Computed values

r2SCAN+U shifted to the HSE06 gap gives Rb<sub>4</sub>MnF<sub>6</sub> (rubidium manganese fluoride) (space group R-3c) an ordinary refractive index at 589 nm of 1.46 and a real part of the refractive index for E ∥ c at 589 nm of 1.47.
r2SCAN+rVV10 shifted to the HSE06 gap predicts that C<sub>5</sub>H<sub>3</sub>N<sub>3</sub>O<sub>2</sub> (space group P2<sub>1</sub>/c) has a n(589 nm) at 63° from the a axis of 1.48, a RI at 589 nm (along b) of 1.98 and a refractive index (589 nm, 21° from c) of 2.08.